Calculated properties

Within r2SCAN, a Zn atom (bonded to 4 O; 3.54 Å from the defect) at interstitial H (charge -1; as a hydroxyl; nearest metals Zn at 2.4 Å, Zn at 2.5 Å, In at 2.7 Å, In at 2.9 Å and In at 3.0 Å) in amorphous In-Ga-Zn oxide (In:Ga:Zn = 2:1:2) (remark: not checked against measurements; a learned potential made the glass; it may ionize in a larger cell; metals trap two of the electrons, and in HSE06 such forms are almost never as stable as charge +1; includes a lasting rearrangement of the glass; without the cell's charged background, about 0.2 eV higher per unit of positive charge; with the core hole its sign may differ) is found to have an initial-state Zn 1s binding-energy shift (relative to its element's mean in the defect-free film) of 0.71 eV and an initial-state Zn 1s binding-energy shift (relative to the same atom without the defect) of 0.09 eV.
A Zn atom (neighbours O at 1.95, 2.02 and 2.05 Å; H at 1.62 Å; nearest metal Zn at 3.09 Å; 1.62 Å from the defect) at two interstitial H from a split H2 (charge 0; as one H on metal and a hydroxyl; the metals nearest to either H are Zn at 1.6 Å, Zn at 2.4 Å, Zn at 2.5 Å, In at 2.6 Å and In at 2.7 Å) in amorphous In-Zn-O with In:Zn = 1:5 was studied in r2SCAN (remark: not checked against measurements; a learned potential made the glass; includes a lasting rearrangement of the glass; with the core hole its sign may differ), where its initial-state Zn 1s binding-energy shift (relative to its element's mean in the defect-free film) equals 0.40 eV and its initial-state Zn 1s binding-energy shift (relative to the same atom without the defect) equals 0.15 eV.
Within r2SCAN, a Zn atom (bonded to 5 O; to 4 O without the defect; 2.36 Å from the defect) at interstitial H (charge -1; as a hydroxyl; nearest metals Zn at 2.2 Å, Zn at 2.3 Å, Zn at 2.3 Å, Zn at 2.4 Å and Zn at 2.5 Å) in amorphous Ga-Zn oxide (Ga:Zn = 1:5) (remark: not checked against measurements; a learned potential made the glass; it may ionize in a larger cell; metals trap two of the electrons, and in HSE06 such forms are almost never as stable as charge +1; without the cell's charged background, about 0.2 eV higher per unit of positive charge; with the core hole its sign may differ) is found to have an initial-state Zn 1s binding-energy shift (relative to its element's mean in the defect-free film) of -0.10 eV and an initial-state Zn 1s binding-energy shift (relative to the same atom without the defect) of -0.10 eV.
A Zn atom (bonded to 4 O; 2.81 Å from the defect) at an O vacancy (charge +2; the missing O was bonded to 4 Zn; nearest metals Zn at 2.2 Å, Zn at 2.4 Å, Zn at 2.5 Å, Zn at 2.8 Å and Zn at 3.5 Å) in amorphous In-Zn-O with In:Zn = 1:3 was studied in r2SCAN (remark: not checked against measurements; a learned potential made the glass; without the cell's charged background, about 0.2 eV higher per unit of positive charge; with the core hole its sign may differ), where its initial-state Zn 1s binding-energy shift (relative to its element's mean in the defect-free film) equals 0.56 eV and its initial-state Zn 1s binding-energy shift (relative to the same atom without the defect) equals 0.76 eV.
Within r2SCAN, a Zn atom (bonded to 4 O; 3.86 Å from the defect) at interstitial H (charge -1; as H on metal; nearest metals Ga at 1.7 Å, Zn at 2.2 Å, In at 2.2 Å, Zn at 2.8 Å and In at 3.1 Å) in a-InGaZnO (In:Ga:Zn = 1:1:2) (remark: not checked against measurements; a learned potential made the glass; usually not the lowest form at this charge; without the cell's charged background, about 0.2 eV higher per unit of positive charge; with the core hole its sign may differ) is found to have an initial-state Zn 1s binding-energy shift (relative to its element's mean in the defect-free film) of 0.00 eV and an initial-state Zn 1s binding-energy shift (relative to the same atom without the defect) of -0.09 eV.
A Zn atom (bonded to 4 O; 2.33 Å from the defect) at interstitial H (charge +1; as a hydroxyl; nearest metals Ga at 2.3 Å, Zn at 2.3 Å, Zn at 2.7 Å, Ga at 2.8 Å and In at 3.0 Å) in amorphous InGaZnO4 with a low mass density of 5.53 g cm⁻³ was studied in r2SCAN (remark: not checked against measurements; a learned potential made the glass; without the cell's charged background, about 0.2 eV higher per unit of positive charge; with the core hole its sign may differ), where its initial-state Zn 1s binding-energy shift (relative to its element's mean in the defect-free film) equals 0.39 eV and its initial-state Zn 1s binding-energy shift (relative to the same atom without the defect) equals 0.01 eV.
A Zn atom (bonded to 4 O; to 5 O without the defect; 2.21 Å from the defect) at an O vacancy holding one H (charge +1; as H on metal; the missing O was bonded to 1 In, 1 Ga and 1 Zn; nearest metals Ga at 1.9 Å, In at 2.2 Å, Zn at 2.2 Å, Ga at 3.4 Å and Ga at 3.6 Å) in a-InGaZnO (In:Ga:Zn = 1:4:1) was studied in r2SCAN (remark: not checked against measurements; a learned potential made the glass; without the cell's charged background, about 0.2 eV higher per unit of positive charge; with the core hole its sign may differ), where its initial-state Zn 1s binding-energy shift (relative to its element's mean in the defect-free film) equals 0.29 eV and its initial-state Zn 1s binding-energy shift (relative to the same atom without the defect) equals 0.39 eV.
A Zn atom (bonded to 4 O; 3.21 Å from the defect) at an O vacancy holding one H (charge +1; as H on metal; the missing O was bonded to 2 Ga and 1 Zn; nearest metals Zn at 1.9 Å, Ga at 2.0 Å, Ga at 2.4 Å, Zn at 3.2 Å and Ga at 3.3 Å) in amorphous Ga-Zn-O with Ga:Zn = 1:2 was studied in r2SCAN (remark: not checked against measurements; a learned potential made the glass; without the cell's charged background, about 0.2 eV higher per unit of positive charge; with the core hole its sign may differ), where its initial-state Zn 1s binding-energy shift (relative to its element's mean in the defect-free film) equals 0.03 eV and its initial-state Zn 1s binding-energy shift (relative to the same atom without the defect) equals 0.16 eV.
Within r2SCAN, a Zn atom (bonded to 4 O; 3.27 Å from the defect) at an O vacancy with one H 3.7 Å away (charge -1; as H on metal; the missing O was bonded to 1 Ga and 3 Zn; the metals nearest to the vacant site are Ga at 1.3 Å, Ga at 1.7 Å, Zn at 2.3 Å, Zn at 3.3 Å and Zn at 3.4 Å) in a-InGaZnO (In:Ga:Zn = 1:3:6) (remark: not checked against measurements; a learned potential made the glass; metals trap two of the electrons, and in HSE06 such forms are almost never as stable as charge +1; without the cell's charged background, about 0.2 eV higher per unit of positive charge; with the core hole its sign may differ) is found to have an initial-state Zn 1s binding-energy shift (relative to its element's mean in the defect-free film) of 0.36 eV and an initial-state Zn 1s binding-energy shift (relative to the same atom without the defect) of -0.34 eV.
Within r2SCAN, a Zn atom (with a share of the trapped electrons; neighbours O at 2.00, 2.00 and 2.15 Å; nearest metal Zn at 2.35 Å; 3.92 Å from the defect) at interstitial H (charge -1; as a hydroxyl; nearest metals Zn at 2.2 Å, In at 2.5 Å, Zn at 2.5 Å, Zn at 2.6 Å and Zn at 2.7 Å) in amorphous In-Zn oxide (In:Zn = 1:2) (remark: not checked against measurements; a learned potential made the glass; it may ionize in a larger cell; metals trap two of the electrons, and in HSE06 such forms are almost never as stable as charge +1; includes a lasting rearrangement of the glass; without the cell's charged background, about 0.2 eV higher per unit of positive charge; with the core hole its sign may differ) is found to have an initial-state Zn 1s binding-energy shift (relative to its element's mean in the defect-free film) of 0.86 eV and an initial-state Zn 1s binding-energy shift (relative to the same atom without the defect) of 0.56 eV.
Within r2SCAN, a Zn atom (bonded to 4 O; to 5 O without the defect; 2.83 Å from the defect) at an O vacancy holding two H (charge +2; as one H on metal and a hydroxyl; the missing O was bonded to 2 Ga and 1 Zn; nearest metals Ga at 1.7 Å, Zn at 2.0 Å, Ga at 2.5 Å, Zn at 2.9 Å and Ga at 3.1 Å) in amorphous Ga-Zn oxide (Ga:Zn = 2:1) (remark: not checked against measurements; a learned potential made the glass; includes a lasting rearrangement of the glass; without the cell's charged background, about 0.2 eV higher per unit of positive charge; with the core hole its sign may differ) is found to have an initial-state Zn 1s binding-energy shift (relative to its element's mean in the defect-free film) of 0.31 eV and an initial-state Zn 1s binding-energy shift (relative to the same atom without the defect) of 0.43 eV.
A Zn atom (neighbours O at 1.90, 1.92 and 2.01 Å; H at 1.66 Å; nearest metal Zn at 2.98 Å; 1.66 Å from the defect) at an O vacancy holding two H (charge +2; as one H on metal and a hydroxyl; the missing O was bonded to 3 In and 1 Zn; nearest metals Zn at 1.8 Å, In at 2.2 Å, In at 2.3 Å, In at 2.8 Å and In at 3.0 Å) in amorphous In-Zn-O with In:Zn = 1:1 was studied in r2SCAN (remark: not checked against measurements; a learned potential made the glass; without the cell's charged background, about 0.2 eV higher per unit of positive charge; with the core hole its sign may differ), where its initial-state Zn 1s binding-energy shift (relative to its element's mean in the defect-free film) equals 1.25 eV and its initial-state Zn 1s binding-energy shift (relative to the same atom without the defect) equals 1.05 eV.